Calculated properties

According to r2SCAN, Ti at the Σ3 (112)[1-10] symmetric tilt grain boundary in bcc W (substituting on the most open W site, one solute atom per 0.74 nm²) (remark: this method missed its lab check) has a segregation energy from a substitutional site in bulk W (negative if bound) of 0.15 eV.